Computed values

When cubic ZrO2 (space group Fm-3m) is calculated with r2SCAN, the ΔE (rutile) is 6 meV/atom.